Simulation summary

According to RPBE-D3//r2SCAN+rVV10, EtSH adsorbed on α-quartz SiO2(0001) with 9.7 geminal silanols per nm² (molecularly adsorbed at 0.70 per nm²) (remark: the same calculation in r2SCAN+rVV10 missed its lab check) has an adsorption energy (negative if bound) of -0.35 eV. According to RPBE-D3//r2SCAN+rVV10, NF3 on a-Si3N4 with 4.3 NH2 and 4.3 NH per nm² (molecularly adsorbed at 0.86 per nm²) (remark: not checked against measurements; one small patch, and a learned potential made the glass; the surface is metastable, as it has a lower form; at best metastable, as a reacted form is lower in r2SCAN+rVV10) has an adsorption energy (negative if bound) of -0.15 eV.